Calculated properties

| crystal | system | method | remark | result |
|---|---|---|---|---|
| Cl/Si(111) with one Cl atop every surface Si atom | one impact of a neutral 50 eV Ar atom, incident along the normal, aimed at a point 0.1 Å from the highest Si atom, on a line that passes 0.10 Å from Cl 2.1 Å above the top and 0.10 Å from Si at the top, slab at 0 K, depths below the host's highest atom, negative above it | r2SCAN molecular dynamics | the slab is thin for this impact; one trajectory, not a mean | projectile depth position (t = 0.8 fs) -5.73 Å; projectile depth position (t = 5 fs) -5.08 Å; projectile depth position (t = 9.2 fs) -4.43 Å; projectile depth position (t = 13.5 fs) -3.79 Å; projectile depth position (t = 18.8 fs) -3.17 Å; projectile depth position (t = 20.1 fs) -3.09 Å |
| α-cristobalite SiO2 (101) with 4.9 Q3 silanols/nm², after 2.5 HF/nm² was added | one impact of a neutral 50 eV Ar atom, incident along the normal, aimed at a point 0.1 Å from the highest Si atom, on a line that passes 0.65 Å from F 0.4 Å above the top and 0.10 Å from Si 1.1 Å below the top, slab at 0 K, depths below the host's highest atom, negative above it | r2SCAN molecular dynamics | one trajectory, not a mean | projectile depth position (t = 0.8 fs) -3.53 Å; projectile depth position (t = 5 fs) -2.88 Å; projectile depth position (t = 9.2 fs) -2.24 Å; projectile depth position (t = 13.4 fs) -1.62 Å; projectile depth position (t = 16.1 fs) -1.28 Å; projectile depth position (t = 19.2 fs) -0.98 Å |
| β-Si3N4(0001) surface with 6.0 NH2/nm² and 6.0 NH/nm² | one impact of a neutral 50 eV Ar atom, incident along the normal, on a line that passes 1.55 Å from H 0.1 Å above the top and 0.40 Å from H 0.8 Å below the top, slab at 0 K, depths below the host's highest atom, negative above it | r2SCAN molecular dynamics | one trajectory, not a mean | projectile depth position (t = 23.1 fs) 0.50 Å; projectile depth position (t = 30.2 fs) 1.09 Å; projectile depth position (t = 65.7 fs) 1.76 Å; projectile depth position (t = 105.5 fs) 0.64 Å; projectile depth position (t = 146.9 fs) -1.18 Å; projectile depth position (t = 171.7 fs) -2.35 Å |
| p(2×2) buckled-dimer model of the bare Si0.5Ge0.5(100) surface | one impact of a neutral 35 eV Ar atom, incident along the normal, aimed at a point 0.1 Å from the highest atom, which is Ge, on a line that passes 0.09 Å from Ge at the top and 1.84 Å from Ge 1.7 Å below the top, slab at 0 K, at the moment of the greatest force on the projectile | r2SCAN molecular dynamics | the slab is thin for this impact; one trajectory, not a mean | projectile depth coordinate measured from the host's highest atom (positive into the solid) -1.23 Å |